Computed values

- quartz (SiO₂) (space group No. 154), Al incorporated on the Si sublattice adjacent to the F interstitial, charge +1, spin 1/2, about C1 symmetry, nucleus: O with 2 Si at 1.60 to 1.63 Å, 2.52 Å from the atom with the most spin: r²SCAN on HSE06 geometries (remark: a lower, rearranged state exists; HSE06, which gave the structure, may spread the hole too far) quadrupole coupling eQVzz/h of ¹⁷O -4.29 MHz, net spin on the atom (in its Voronoi cell) 0.107 electrons
- monoclinic HfO2 (space group P21/c), Al on Hf's site, charge +1, spin 1, about C1 symmetry, nucleus: O with 3 Hf at 2.03 to 2.18 Å, 2.71 Å from the atom with the most spin: r²SCAN on HSE06 geometries (remark: a lower, rearranged state exists; the sign means little, as η is near 1) quadrupole coupling eQVzz/h of ¹⁷O 1.23 MHz
- alpha-Al₂O₃, Cu incorporated on the Al sublattice, charge 0, spin 1, about C3 symmetry, nucleus: O with 3 Al at 1.84 to 1.95 Å and 1 Cu at 1.93 Å, 1.93 Å from the atom with the most spin, mean of 3 alike: r²SCAN on HSE06 geometries quadrupole coupling eQVzz/h of ¹⁷O -3.54 MHz, net spin on the atom (in its Voronoi cell) 0.145 electrons
- monoclinic ZrO2 (space group P21/c), Fe on Zr's site, charge +1, spin 5/2, about C1 symmetry, nucleus: O with 1 Fe at 1.97 Å and 3 Zr at 2.21 to 2.36 Å, 1.97 Å from the atom with the most spin: r²SCAN on HSE06 geometries quadrupole coupling eQVzz/h of ¹⁷O -3.78 MHz, net spin on the atom (in its Voronoi cell) 0.026 electrons